Calculated properties

| Compound | Case | Theory | Perpendicular kinetic energy E_⊥ of F at 6.73 fs [eV] | Perpendicular kinetic energy E_⊥ of F at 14.89 fs [eV] | Perpendicular kinetic energy E_⊥ of F at 25.4 fs [eV] | Perpendicular kinetic energy E_⊥ of F at 36.56 fs [eV] | Perpendicular kinetic energy E_⊥ of F at 53.1 fs [eV] | Perpendicular kinetic energy E_⊥ of F at 72.29 fs [eV] |
|---|---|---|---|---|---|---|---|---|
| F-modified (100) Si (2×1 reconstruction, starting termination of one Cl per dimer atom, 6.8 F-for-Cl substitutions per nm²) | recoil ejection of F from the surface, outward normal impulse on an outermost fluorine atom bound to 1 surface silicon atom, recoil energy 6.915 eV, one trajectory in a 1.18 nm² simulation cell at 0 K | r2SCAN molecular dynamics | 5.22 | 3.23 | 1.84 | 1.18 | 0.77 | 0.60 |